LDA predicts that Ga-Lu co-doped wurtzite AlN with 16.7% Ga and 16.7% Lu on the cation sites (zero external stress, single Al$_{32}$Ga$_8$Lu$_8$N$_{48}$ SQS cell, concerted ferroelectric switching via layered hexagonal geometry) (remark: not checked against measurements) has a ferroelectric switching energy barrier of 200.7 meV per formula unit, an energy difference between the reversed and initial states at fixed dopant positions of 0.2 meV per formula unit and a P$_s$ along c (ΔP/2) of 124.1 μC/cm2. rev-vdW-DF2 gives the band of the symmetric B-F stretch of F bonded to B (one mode per cell) at the reacting site before the step F* + BF2* → BF3 (earlier: BF3 dissociates at its bond to F) on clean Ir(111) surface (cell area 1.0 nm²) an average length of the stretching bonds of 1.334 angstrom. harmonic transition-state theory on rev-vdW-DF2 gives the reaction RuCl4* + Al* → RuCl3* + AlCl* on Ru(0001) precovered with 13.8 Al per nm² (1.02 nm² cell) (remark: this method missed its lab check on clean surfaces' barriers; the surface itself rearranges; the barrier may be too low, as DFT didn't follow the whole path; may be too fast, as any rise to the separated fragments isn't counted) a 200 °C forward rate constant per site at unit coverages, log10(k/s⁻¹) of 4.8, a 300 °C forward rate constant per site at unit coverages, log10(k/s⁻¹) of 6.3 and a 400 °C forward rate constant per site at unit coverages, log10(k/s⁻¹) of 7.4. LAK on r2SCAN geometries gives an O atom (bonded to 2 Ga and 1 Zn at 1.81 to 1.98 Å) in a-GaZnO (Ga:Zn = 1:1) (undefected host, quenched structure no. 7) (remark: such values missed their lab check; a learned potential made the glass) an electric quadrupole coupling constant C_Q of the O-17 nucleus of -4.28 MHz. PBEsol on HSE06 geometries gives a calcium–carbon defect pair ($\mathrm{Ca_{Al}}$–$\mathrm{C_{O}}$) in sapphire (Al$_2$O$_3$) (charge -1, spin 1, about C1 symmetry, nucleus: Al with 5 O at 1.85 to 1.98 Å and 1 C at 2.08 Å, 2.08 Å from the atom with the most spin) a quadrupole coupling constant C$_Q$(²⁷Al) of -3.70 MHz and a N↑ − N↓ in the atom's Voronoi cell of 0.061 electrons. r²SCAN gives a sulfur–carbon defect pair ($\mathrm{S_{C}}$–$\mathrm{C_{Si}}$) in 4H-SiC (4H polytype, charge 0, on the C site with 4 Si at 1.88 to 1.90 Å and the Si site with 4 C at 1.88 to 1.89 Å, atom: C with 3 C at 1.62 Å, part of the defect) a ground-state partial charge on carbon from Bader analysis of -0.33 e. G0W0@ωB97X-D3(BJ)//ωB97X-D3(BJ) gives gaseous WCl2 (name: tungsten dichloride) (remark: not checked against measurements; a ground state's spin is unsure) an ionization energy of occupied level 1, counted from the highest, degenerate levels grouped of 8.1 eV, an ionization energy of occupied level 2, counted from the highest, degenerate levels grouped of 9.3 eV, an ionization energy of occupied level 3, counted from the highest, degenerate levels grouped of 9.5 eV, an ionization energy of occupied level 4, counted from the highest, degenerate levels grouped of 12.1 eV, an ionization energy of occupied level 5, counted from the highest, degenerate levels grouped of 12.3 eV and an ionization energy of occupied level 6, counted from the highest, degenerate levels grouped of 12.9 eV. r2SCAN+rVV10//rev-vdW-DF2 predicts that C$_2$H$_6$(ads) → C$_2$H$_5$(ads) + H(ads) on RuAl(110) with mixed Al/Ru termination (remark: the same calculation in rev-vdW-DF2 missed its lab check; the slab's lower magnetic state isn't used) has an energy barrier for the surface reaction from the adsorbed initial state of 0.65 eV and an E$_a$,app (from the gas-phase reactant) of 0.20 eV. DD-PBE0 on HSE06 geometries gives a bismuth-on-zirconium substitution ($\mathrm{Bi_{Zr}}$) in monoclinic ZrO$_2$ (space group P2$_1$/c, No. 14) (charge 0, spin 1/2, about C1 symmetry, nucleus: O with 3 Zr at 2.13 to 2.26 Å and 1 Bi at 2.35 Å, 2.35 Å from the atom with the most spin) (remark: this charge is never the stable one) an isotropic ¹⁷O hyperfine constant A$_{iso}$ of -26.2 MHz, a uniaxial hyperfine constant b of the oxygen-17 nucleus (A∥ = a + 2b) of -9.74 MHz, an eQV_zz/h at the ¹⁷O nucleus of -2.04 MHz and a N↑ − N↓ in the atom's Voronoi cell of 0.062 electrons. PBEsol on HSE06 geometries predicts that an yttrium–yttrium defect pair ($\mathrm{Y_{Hf}}$–$\mathrm{Y_{Hf}}$) in HfO$_2$ (space group Pca2$_1$, No. 29) (charge -1, spin 1/2, about C1 symmetry, nucleus: O with 3 Hf at 2.05 to 2.28 Å, 2.37 Å from the atom with the most spin) (remark: this charge is never the stable one; the electron may be partly the host's own) has an isotropic ¹⁷O hyperfine constant A$_{iso}$ of -21.6 MHz, a uniaxial hyperfine constant b of the oxygen-17 nucleus (A∥ = a + 2b) of -40.9 MHz, an eQV_zz/h at the ¹⁷O nucleus of -3.79 MHz and a N↑ − N↓ in the atom's Voronoi cell of 0.264 electrons. PBEsol + Landauer transport gives substitutional S (on Si) at the (101) twin interface in Strukturbericht C54 TiSi$_2$ (2.49 solute atoms per square nanometre, a-axis shortest, c-axis longest) (remark: the same calculation in r2SCAN missed its lab check on pure metals' clean boundaries; the solute hardly binds there; the solute's site lies off the boundary plane; may not be converged) an additional specific resistance due to the solute of 0.407 fΩ m², a RA product of 1.38 fΩ m², an average electron reflection coefficient of 46.9 % and a specific Landauer conductance (per unit area) of 0.3410 ×10¹⁵ S/m². DD-RSH-CAM gives a chromium-on-gallium substitution ($\mathrm{Cr_{Ga}}$) in luzonite-type Ga$_3$AlAs$_4$ (alloy with ordered site occupancies) (remark: this method missed its lab check on levels) a zero-phonon line energy E$_{ZPL}$ for capture of an electron by the defect with charge 0 of 1.43 eV, a relaxation energy for electron capture in charge state 0 of 0.17 eV, a ⟨ħω⟩ (e⁻ capture, initial q = 0) of 26 meV, a Huang–Rhys factor (lower bound) for electron capture in the 0 charge state of 6.4, a classical energy barrier to non-radiative electron capture by the defect in charge state 0 of 2.37 eV and an emission maximum assuming radiative electron capture by a center of charge 0 of 1.26 eV. ωB97M-V//ωB97X-D3(BJ) gives the gas-phase dissociation ScCp2H → ScCpH + Cp (remark: not checked against measurements) a BDE(0 K) of 4.35 eV. HSE06 predicts that an As atom (bonded to 2 Ga at 2.52 Å and 2 In at 2.58 to 2.66 Å; 3.0 Å from the defect's centre; 6.8 Å into the In0.5Ga0.5As from the interface) at interstitial H (charge +1; 9.0 Å into the In0.5Ga0.5As from the interface) in a stack of Al2O3 on As-terminated In0.5Ga0.5As(001) (remark: one small model of the interface; the alloy is an ordered stand-in) has a ground-state As partial charge from intrinsic atomic orbitals of -0.16 e. HISS gives a •As≡Ga3 dangling bond with an added Cl, near the interface of HfO$_2$ on GaAs(110) (1.1-Å depth in GaAs relative to interface 2, where the lower (110) face of GaAs meets HfO$_2$) (remark: one site in one model; the site was built around H, so may be tight; a lower structure may be missing; the passivant doesn't stay bonded at the defect; the defect moves or rebonds away from this site; its depth differs with its charge; not checked against measurements) a binding energy E$_b$ referenced to an isolated Cl atom, positive for a bound state, with the defect charge unchanged at -1 of 2.80 eV, an E$_{bind}$(Cl) (relative to the isolated atom, ε$_F$ at the VBM of GaAs, positive if exothermic) of 2.47 eV, a Cl binding energy E$_b$ (free-atom reference, positive if bound, E$_F$ at GaAs midgap) of 2.93 eV and a Cl removal energy referenced to the free atom at E$_F$ = E$_v$ + E$_g$ of GaAs (positive if bound) of 3.74 eV. LAK on r2SCAN geometries gives an O atom (bonded to 2 Ga and 1 Zn; 2.78 Å from the defect) at interstitial H (charge -1; as a hydroxyl; nearest metals Ga at 2.3 Å, Zn at 2.4 Å, Ga at 2.5 Å, Ga at 2.5 Å and Zn at 2.7 Å) in a-GaZnO (Ga:Zn = 2:1) (remark: such values missed their lab check; a learned potential made the glass; metals trap two of the electrons; includes a lasting rearrangement of the glass) an electric quadrupole coupling constant C_Q of the O-17 nucleus of 4.59 MHz. r2SCAN+rVV10 predicts that one H2O molecule in amorphous In$_2$O$_3$ network (remark: not checked against measurements; a learned potential made the glass; for the intact gas, which may also react with the glass; in some cells the energy may include a settling of the glass, or a lower site may be missing) has a dissolution energy at the most favourable site (referenced to the free gas, negative for binding, 5-cell median) of -0.16 eV and an incorporation energy with zero-point correction at the most stable site (from the free gas, negative if exothermic, median over 5 cells) of -0.09 eV. PBEsol on rescaled r2SCAN geometries gives a free-standing 0.61 nm diameter [2-1-10] nanowire of Ti (space group P63/mmc) (5 atoms per repeat, 300 K, current along the wire) (remark: not checked against measurements; partly reconstructed from the ideal cut) a ballistic conductance of 3.26 G₀, a ballistic conductance normalised to cross-sectional area of 0.876 ×10¹⁵ S/m², a bulk-normalized ballistic conductance per area of 1.34, a σ/σ$_{bulk}$ (same constant τ) of 1.09 and a majority-spin fraction of the ballistic conductance of 57 %. r2SCAN+rVV10 on rescaled PBEsol geometries predicts that 6-atom copper nanoislands of triangular shape supported on the (111)-oriented surface of Cu (space group Fm-3m, No. 225) (one enclosed by square-microfacet (A) steps and the other by triangular-microfacet (B) steps, both one atom high on bulk lattice sites, without reconstruction, 6×6 slab supercell) (remark: not checked against measurements; includes the corners and the periodic images) has an excess energy of the island bounded by A steps over that bounded by B steps of 75.0 meV and a [E(A-step island) − E(B-step island)]/(perimeter in atomic spacings) of 7.2 meV. PW6B95-D3(BJ)//ωB97X-D3(BJ) predicts that gaseous Pt(NH2)4F2 (remark: spin-contaminated) has a singlet–triplet gap (E$_T$ − E$_S$) of 23.2 kJ mol⁻¹. G0W0@r2SCAN + r2SCAN relaxation energies predicts that a bromine-on-oxygen substitution ($\mathrm{Br_{O}}$) in ferroelectric LiTaO$_3$ (remark: the host's gap is unsure; not converged with the cell's size; not checked against measurements) has a trap level E$_t$ − E$_v$ (+1/+3) of 1.32 eV. r2SCAN+rVV10 gives a surface As atom (bonded to 2 Ga, and to O of the adsorbate; 1.2 Å above the adsorbate-free surface's top heavy atom) beside intact adsorbed O2 on clean GaAs(110) surface (θ = 0.74 nm⁻²) (remark: a bond of the surface opens) a shortest As–Ga bond length of 2.50 angstrom, a max. As-Ga bond distance of 2.52 angstrom and a r(As_surf–O_ads) of 1.87 angstrom. r2SCAN+rVV10 on rescaled rev-vdW-DF2 geometries predicts that diffusion of subsurface Cl toward the Si-terminated IrSi(011) surface (lattice parameters b < a < c, 1.3 Cl atoms per nm², most stable site 2.15–4.3 Å deep → most stable site 0–2.15 Å deep) (remark: not checked against measurements; a whole plane shifted sideways, so it may depend on the slab's size; metastable, as a structure with a displaced host atom lies lower; the saddle leads to a state with a displaced host atom; not the effective barrier, as the route passes a lower minimum that would trap the atom) has an E$_{TS}$ − E$_{IS}$ without zero-point energy of 1.33 eV. r²SCAN gives an aluminum-on-lanthanum substitution ($\mathrm{Al_{La}}$) in hexagonal La$_2$O$_3$ (space group P-3m1, No. 164) (charge +1, C1 but nearly Cs symmetry, local vibrational mode: the highest of 4) (remark: its lab check passed, but had no case like this) a ν$_{harm}$ of 670 cm⁻¹. r²SCAN gives B on Ru's site in amorphous Ru72B28 (mean over sites) (remark: not checked against measurements; a learned potential made the glass; sites were chosen for an easy hop of the host's atom) a migration barrier into a neighboring Ru vacancy of 1.02 eV. HISS predicts that interstitial O near the interface of amorphous SiO2 on amorphous InGaZnO4 (model 2) (4.0 Å into the amorphous InGaZnO4 from interface 2, bonded to 2 In + 1 Zn at charge +1, bonded to 2 In + 1 Zn at charge -2) (remark: one site in one model; a metastable level in HSE06; the defect moves or rebonds away from this site; not converged with the cell's size; its depth differs with its charge; the same calculation in HSE06 missed its lab check) has a (-1/-2) charge transition level above the a-InGaZnO$_4$ VBM of 2.04 eV. r2SCAN on HSE06 geometries predicts that Ti on Al's site next to Zr on Al's site in wurtzite AlN (space group P63mc) (charge +1, spin 1/2, about Cs symmetry, nucleus: Al with 4 N at 1.87 to 1.90 Å, 3.16 Å from the atom with the most spin, mean of 2 alike) (remark: the isotropic part lacks core polarization) has a ²⁷Al Fermi contact coupling A$_{iso}$ of 10.1 MHz and a ²⁷Al dipolar hyperfine coupling b (A$_∥$ = a$_{iso}$ + 2b) of 0.82 MHz. r2SCAN+rVV10//rev-vdW-DF2 gives HCHO* → CH$_2$* + O* on Mo(110) already carrying 10.7 × 10¹⁴ F adatoms/cm² (surface cell area 1.12 nm²) (remark: the same calculation in rev-vdW-DF2 missed its lab check on clean surfaces' barriers; the layer has a lower arrangement that the search missed; the layer rearranges into a higher form than its reference, and a lower one may exist; any barrier to entering the layer is left out) an E$_a$,app (from the gas-phase reactant) of -1.76 eV. RPBE on r2SCAN geometries predicts that iron diffusion by exchange with a vacancy in HfN (space group Fm-3m, No. 225) (on the N sublattice, in a pair with one N vacancy) (remark: not checked against measurements; activation energies built on it missed their lab check) has an E$_m$ (3D) of 2.44 eV and an energy of the highest solute–vacancy exchange transition state above the lowest-energy solute–vacancy pair of 2.37 eV. LDA + Kubo-Greenwood on PBEsol geometries gives amorphous Ru24Ta36N40 (melt-quenched, atoms at rest) (remark: the same calculation in r2SCAN missed its lab check on glasses; the true value may be far higher, owing to localization; not fully relaxed; a learned potential made the glass) a zero-temperature resistivity of 326 μΩ-cm. HSE06 gives polar orthorhombic (Pca21) Hf0.25Zr0.75O2 with Ca on 6.25% of the cation sites and compensating vacancies on 3.12% of the O sites (stress-free, one quasi-random Zr23Hf7Ca2O62 cell, single domain, axis 1 the long one and 3 along the polarization as counted from fluorite) (remark: not checked against measurements) an elastic stiffness coefficient c11 (Voigt notation) of 329 GPa, an elastic stiffness coefficient c22 (Voigt notation) of 374 GPa, an elastic stiffness coefficient c33 (Voigt notation) of 380 GPa, an elastic stiffness coefficient c23 (Voigt notation) of 127 GPa, an elastic stiffness coefficient c13 (Voigt notation) of 103 GPa and an elastic stiffness coefficient c12 (Voigt notation) of 131 GPa. rev-vdW-DF2 gives SiF$_3$N(CH$_3$)$_2$ on δ-Ni$_2$Si(100), Ni-terminated, in the b < a < c axis setting (remark: this method missed its lab check on binding energies) a free energy of adsorption with harmonic vibrational contributions at 200 °C and 10 Pa of 0.28 eV.